First-principles data

We ran DFT (LDA) on Y<sub>3</sub>ScAg<sub>2</sub> in P4/mmm and found that its density of states within about 0.2 eV of the Fermi energy is 1.072 states/eV per atom. We ran hybrid DFT (HSE06) on Ni<sub>5</sub>Cu<sub>4</sub>(001) in I4/mmm (7.0 Å thick layer) (remark: doubtful: the cells may be in different spin or electronic states, so their differences needn't come from the stated change) and found that its density of states within about 0.2 eV of the Fermi energy is 0.220 states/eV per atom, its spin polarization ratio near the Fermi energy is 15.88 % and its max. atomic spin moment m<sub>s</sub> is 0.970 Bohr magnetons. When a (010) slab of WIrRh (~9 Å thick, indexed on the ordered crystal's axes, outermost Ir replaced by Ru) is calculated with WC, the density of states within about 0.2 eV of the Fermi energy is 1.172 states/eV per atom. When Ba<sub>3</sub>Mg<sub>2</sub>(101) in P4/mmm (8.4 Å thick layer) is calculated with MS-PBEl (remark: doubtful), the density of states within about 0.2 eV of the Fermi energy is 1.214 states/eV per atom.